DFT results

Task: estimate the DFT-r2SCAN result for rhombohedral strontium gallium thorium oxide (SrGa₂ThO₆) [No. 146].
Answer: V/N 11.7 Å^3/atom

Task: estimate the r2SCAN+rVV10 result for monoclinic MgTeO₄ [No. 13].
Answer: V/N 10.9 Å^3/atom

Q: What does optB86b-vdW give for Si2H2BrCl [Pm]?
A: The V/N is 21.9 Å^3/atom.

Task: estimate the DFT (LDA) result for Na2HgPb [F-43m].
Answer: V/N 23.3 Å^3/atom

Task: estimate the DFT-r2SCAN result for rhombohedral intermetallic RbNb₃Sn₂Bi₂ [No. 166].
Answer: V/N 27.9 Å^3/atom

Q: What does DFT-r2SCAN give for Ni4Be3Si3 [P3m1]?
A: The V/N is 10.9 Å^3/atom.

Q: What does DFT-r2SCAN give for hexagonal intermetallic YbCd₂ [No. 191]?
A: The V/N is 24.6 Å^3/atom.

Q: What does DFT-r2SCAN give for orthorhombic vanadium chromium silicide (VCrSi₄) [No. 22]?
A: The V/N is 12.1 Å^3/atom.

Q: What does DFT-r2SCAN give for half-Heusler LiMgBi?
A: The V/N is 25.9 Å^3/atom.

Task: estimate the DFT-r2SCAN result for tetragonal potassium lanthanum sulfide (KLaS₄) [No. 125].
Answer: V/N 25.3 Å^3/atom

Q: What does DFT-r2SCAN give for tetragonal cesium zinc tin selenide (Cs₂ZnSnSe₄) [No. 121]?
A: The V/N is 32.7 Å^3/atom.

Task: estimate the DFT-r2SCAN result for orthorhombic BaSi₆ON₈ [No. 44].
Answer: V/N 11.9 Å^3/atom

Task: estimate the r2SCAN+rVV10 result for monoclinic rubidium bismuth tungsten oxide (RbBiW₂O₈) [No. 15].
Answer: V/N 13.7 Å^3/atom

Q: What does r2SCAN+rVV10 give for orthorhombic gold chloride (AuCl) [No. 67]?
A: The V/N is 24.3 Å^3/atom.

Task: estimate the DFT-r2SCAN result for Ba2LaGaO5 [Pbcm].
Answer: V/N 16.3 Å^3/atom

Q: What does r2SCAN+rVV10 give for hexagonal magnesium ruthenium phosphide (MgRu₆P₄) [No. 187]?
A: The V/N is 13.5 Å^3/atom.